Simulation summary

formula	space group	case	observed	functional	result
O40 Pb1 Pd8 Se15	P1, #1	-	-	HSE06+D3	net moment 0.03 μB/atom
tantalum(V) oxide	Pmmn, #59	-	Ta2O5 (phase not stated): band gap = 4.2 eV (300 K)	DD-r²SCANH with spin-orbit coupling	calculated band gap 4.68 eV
Be1 Li1 N1	P21/c, #14	-	-	r2SCAN	depth of the self-trapped hole's level 0.99 eV; hole self-trapping energy 0.067 eV
Al8 Co1 In3 Sb12	P1, #1	-	-	r²SCAN+rVV10	bulk modulus 54 GPa
MgNb2Ru3	P-3m1	(10-10) surface	-	r2SCAN	surface energy 2.58 J/m2
As1 Hg1 Na1 O4	Cmcm, #63	-	-	r2SCAN	bulk modulus 62 GPa
Zn18NbW17N36	P-6m2	-	-	r2SCAN	bulk modulus 286 GPa
AgHg2AlSe4	I-42m	interstitial H	-	the study of a defect (r²SCAN+rVV10, against HSE06's band edges)	defect's formation energy in mid-gap, under the growth that favours it 0.94 eV
Ca2 O8 Sn3	C2/m, #12	-	-	HSE06	calculated least direct gap 4.60 eV; calculated band gap with spin-orbit coupling 4.33 eV
Co1 Hf7 O32 Zr8	I-42m, #121	-	-	r2SCAN	volume 11.2 Å³/atom
In1 Li1 Mg1 Se3	Cm, #8	-	-	G0W0 with spin-orbit coupling	calculated band gap 3.20 eV
BaSnSi3O9	P-6c2	-	-	r2SCAN	bulk modulus 119 GPa
Ge1 O5 Sr1 Zr1	C2/c, #15	-	-	r2SCAN	electronic permittivity by r2SCAN 3.61
B19 MoRh(001) surface	Pmma, #51	-	-	the study of adsorption in the RPA (on RPBE's orbitals and structures)	energy of CO on one atom less that at its best other site, in the RPA 0.01 eV
TiS	P63/mmc	(10-10) surface	-	r2SCAN	work function 3.94 eV
yttrium hexaboride(111) surface	Pm-3m, #221	-	-	the study of adsorption in the RPA (on RPBE's orbitals and structures)	energy of CO on one atom less that at its best other site, in the RPA 0.20 eV
O4 Pa1 Sr2	Pbam, #55	-	-	r2SCAN	largest atomic moment 0.66 μB; magnetisation 0.00 T; lead of parallel spins over the best other order -5 meV per magnetic atom
Fe1 Mo1 O7 V1	P-1, #2	-	-	a learned potential, on slabs that it relaxed and DFT didn't	mean surface energy of the equilibrium shape, from slabs that a learned potential relaxed and DFT didn't 0.48 J/m²; share of the equilibrium shape on its main form of face, from slabs that a learned potential relaxed and DFT didn't 40 %; flatness of the equilibrium shape, from slabs that a learned potential relaxed and DFT didn't 1.46; elongation of the equilibrium shape, from slabs that a learned potential relaxed and DFT didn't 1.27; sphericity of the equilibrium shape, from slabs that a learned potential relaxed and DFT didn't 0.85
Ag1 Au2 Cu1	P4/mmm, #123	-	-	r2SCAN	volume 15.9 Å³/atom
NaGaP	C2/m	-	-	PBEsol	density 3.23 g/cm³; energy above competing phases -9 meV/atom
Hf1 O9 V3	P21/c, #14	-	-	r²SCAN+U	net moment 0.00 μB/atom
Al9 Ba1 Fe2	P6/mmm, #191	-	-	r2SCAN	volume 18.1 Å³/atom
NdIr2	Fd-3m	(210) surface	-	PBEsol	work function 3.74 eV
Li1 O1 Sc2	R-3m, #166	-	-	r2SCAN	shear modulus 36 GPa; Young's modulus 89 GPa